Pt2Pd2Te6SeS (Cm)
functional: optB88-vdW
remark: doubtful: it includes the strain energy of another functional's geometry
E_form: -0.32 eV atom⁻¹

Ba3SrTaNbO9 (P3m1)
functional: r²SCAN+D3(BJ)-ATM
E_form: -3.26 eV atom⁻¹

VCr2 (I4/mmm)
functional: DFT-r2SCAN
E_form: 0.08 eV atom⁻¹

BaHfF6 (R-3m)
functional: r²SCAN+D3(BJ)-ATM
E_form: -4.17 eV atom⁻¹

TiTaRu2 (Cmcm)
functional: DFT-r2SCAN
E_form: -0.61 eV atom⁻¹

In3B3AlAs7 (R3m)
functional: MACE-MPA-0 (machine-learned potential)
E_form: 0.16 eV atom⁻¹

Li2PtH4 (I4/mmm)
functional: DFT-PBEsol
E_form: -0.46 eV atom⁻¹

SrPtBi2 (Cmmm)
functional: optB88-vdW
E_form: -0.61 eV atom⁻¹